Calculated properties

According to PBEsol, Al at the Σ9 (221)[1-10] symmetric tilt grain boundary in fcc Ir (one solute atom per 0.89 nm²) (remark: the same calculation in r2SCAN missed its lab check) has an energy change on moving the solute from a substitutional site in bulk Ir to the most stable segregation site of -0.13 eV.